Calculated properties

[r2SCAN + spin-orbit coupling] LiCuO [I4/mmm, No. 139], conduction electrons: absolute Seebeck coefficient S(T = 900 K) at doping level N = 1e+18 cm⁻³ = -642 μV/K, absolute Seebeck coefficient S(T = 900 K) at doping level N = 1e+19 cm⁻³ = -445 μV/K, absolute Seebeck coefficient S(T = 900 K) at doping level N = 1e+20 cm⁻³ = -253 μV/K, absolute Seebeck coefficient S(T = 900 K) at doping level N = 1e+21 cm⁻³ = -103 μV/K
[HSE06 + spin-orbit coupling] BaGeB2Se6 [P1, No. 1], holes: absolute Seebeck coefficient S(T = 900 K) at doping level N = 1e+18 cm⁻³ = 738 μV/K, absolute Seebeck coefficient S(T = 900 K) at doping level N = 1e+19 cm⁻³ = 539 μV/K, absolute Seebeck coefficient S(T = 900 K) at doping level N = 1e+20 cm⁻³ = 343 μV/K, absolute Seebeck coefficient S(T = 900 K) at doping level N = 1e+21 cm⁻³ = 157 μV/K
[r2SCAN + spin-orbit coupling] O3-NaScO2 [R-3m, No. 166], holes: absolute Seebeck coefficient S(T = 900 K) at doping level N = 1e+18 cm⁻³ = 861 μV/K, absolute Seebeck coefficient S(T = 900 K) at doping level N = 1e+19 cm⁻³ = 663 μV/K, absolute Seebeck coefficient S(T = 900 K) at doping level N = 1e+20 cm⁻³ = 465 μV/K, absolute Seebeck coefficient S(T = 900 K) at doping level N = 1e+21 cm⁻³ = 271 μV/K
[r2SCAN + spin-orbit coupling] HgCd2S3 [Cmc21], holes (remark: The undoped crystal's own electrons and holes change the coefficient by 10 μV/K or more up to 10¹⁸ per cm³ at 900 K, and the second set's often at heavier doping and lower temperature too. Those values hang on the gap, and on giving electrons and holes the same relaxation time. r2SCAN usually makes a gap too narrow. HSE06 gives these bands a gap of 1.60 eV): absolute Seebeck coefficient S(T = 900 K) at doping level N = 1e+18 cm⁻³ = 680 μV/K, absolute Seebeck coefficient S(T = 900 K) at doping level N = 1e+19 cm⁻³ = 528 μV/K, absolute Seebeck coefficient S(T = 900 K) at doping level N = 1e+20 cm⁻³ = 332 μV/K, absolute Seebeck coefficient S(T = 900 K) at doping level N = 1e+21 cm⁻³ = 151 μV/K
[r2SCAN + spin-orbit coupling] CsAgBr2 [Cmcm, No. 63], holes: absolute Seebeck coefficient S(T = 900 K) at doping level N = 1e+18 cm⁻³ = 754 μV/K, absolute Seebeck coefficient S(T = 900 K) at doping level N = 1e+19 cm⁻³ = 555 μV/K, absolute Seebeck coefficient S(T = 900 K) at doping level N = 1e+20 cm⁻³ = 356 μV/K, absolute Seebeck coefficient S(T = 900 K) at doping level N = 1e+21 cm⁻³ = 158 μV/K
[HSE06 + spin-orbit coupling] BaMgH4 [Cmcm], holes: absolute Seebeck coefficient S(T = 900 K) at doping level N = 1e+18 cm⁻³ = 566 μV/K, absolute Seebeck coefficient S(T = 900 K) at doping level N = 1e+19 cm⁻³ = 370 μV/K, absolute Seebeck coefficient S(T = 900 K) at doping level N = 1e+20 cm⁻³ = 185 μV/K, absolute Seebeck coefficient S(T = 900 K) at doping level N = 1e+21 cm⁻³ = 64 μV/K
[HSE06 + spin-orbit coupling] Cs2S3 [Cmc21], electrons: absolute Seebeck coefficient S(T = 900 K) at doping level N = 1e+18 cm⁻³ = -624 μV/K, absolute Seebeck coefficient S(T = 900 K) at doping level N = 1e+19 cm⁻³ = -426 μV/K, absolute Seebeck coefficient S(T = 900 K) at doping level N = 1e+20 cm⁻³ = -234 μV/K, absolute Seebeck coefficient S(T = 900 K) at doping level N = 1e+21 cm⁻³ = -75 μV/K
[HSE06 + spin-orbit coupling] Ba2Mg3Si4 [C2/m, No. 12], conduction electrons: absolute Seebeck coefficient S(T = 900 K) at doping level N = 1e+18 cm⁻³ = -17 μV/K, absolute Seebeck coefficient S(T = 900 K) at doping level N = 1e+19 cm⁻³ = -17 μV/K, absolute Seebeck coefficient S(T = 900 K) at doping level N = 1e+20 cm⁻³ = -23 μV/K, absolute Seebeck coefficient S(T = 900 K) at doping level N = 1e+21 cm⁻³ = -53 μV/K
[r2SCAN + spin-orbit coupling] MgBe2S3 [Cc], electrons: absolute Seebeck coefficient S(T = 900 K) at doping level N = 1e+18 cm⁻³ = -555 μV/K, absolute Seebeck coefficient S(T = 900 K) at doping level N = 1e+19 cm⁻³ = -360 μV/K, absolute Seebeck coefficient S(T = 900 K) at doping level N = 1e+20 cm⁻³ = -191 μV/K
[HSE06 + spin-orbit coupling] hexagonal barium iodide, holes: absolute Seebeck coefficient S(T = 900 K) at doping level N = 1e+18 cm⁻³ = 724 μV/K, absolute Seebeck coefficient S(T = 900 K) at doping level N = 1e+19 cm⁻³ = 526 μV/K, absolute Seebeck coefficient S(T = 900 K) at doping level N = 1e+20 cm⁻³ = 328 μV/K, absolute Seebeck coefficient S(T = 900 K) at doping level N = 1e+21 cm⁻³ = 137 μV/K
[HSE06 + spin-orbit coupling] BaPt(SO4)2 [C2/m, No. 12], holes (remark: The holes are so heavy that they may hop rather than move in bands, which the calculation assumes): absolute Seebeck coefficient S(T = 900 K) at doping level N = 1e+18 cm⁻³ = 800 μV/K, absolute Seebeck coefficient S(T = 900 K) at doping level N = 1e+19 cm⁻³ = 602 μV/K, absolute Seebeck coefficient S(T = 900 K) at doping level N = 1e+20 cm⁻³ = 403 μV/K, absolute Seebeck coefficient S(T = 900 K) at doping level N = 1e+21 cm⁻³ = 201 μV/K
[HSE06 + spin-orbit coupling] Pt3Ge [I4/mcm, No. 140], conduction electrons: absolute Seebeck coefficient S(T = 900 K) at doping level N = 1e+18 cm⁻³ = 23 μV/K, absolute Seebeck coefficient S(T = 900 K) at doping level N = 1e+19 cm⁻³ = 22 μV/K, absolute Seebeck coefficient S(T = 900 K) at doping level N = 1e+20 cm⁻³ = 11 μV/K, absolute Seebeck coefficient S(T = 900 K) at doping level N = 1e+21 cm⁻³ = -56 μV/K